When orthorhombic F2LiO4Sb3 (Amm2, no. 38) is calculated with HSE, the theoretical band gap is 3.50 eV. We ran DD-r2SCANH on AgAlO2 (P63/mmc) and found that its theoretical band gap is 3.22 eV. Experiment gives AgAlO2 (β, cristobalite type) a band gap of 2.95 eV. When tetragonal ordered Ba0.25Ca0.75Se (P4/mmm, no. 123) (at 8 GPa) is calculated with GGA-PBEsol, the theoretical band gap is 1.36 eV. We ran DD-r2SCANH on cubic F6GaY (Fm-3m, no. 225) and found that its theoretical band gap is 13.10 eV. We ran HSE on tetragonal Br2Cl4K2Mn (I4/mmm, no. 139) (+2.4% biaxial strain in the (001) plane) and found that its theoretical band gap is 1.33 eV. When orthorhombic Ag2AlCu (Imm2, no. 44) (on the lattice of Ag2CuIn) is calculated with WC, the theoretical band gap is 0.00 eV. When tetragonal As2Ga3N (I-4m2, no. 119) (+1.5% biaxial strain in the (001) plane, other dimensions held) is calculated with HSE, the theoretical band gap is 0.26 eV. We ran HISS on orthorhombic ordered Al0.75Ga0.25P0.5As0.5 (Amm2, no. 38) (+1.6% uniaxial strain along [100], other dimensions held) and found that its theoretical band gap is 2.21 eV.